Compound, Symmetry, Functional, Remark, Highest-frequency Γ mode without LO–TO splitting [cm^-1]
Sc2RuBi, P4/mmm, MACE-MPA-0 (machine-learned potential), without LO-TO splitting, 233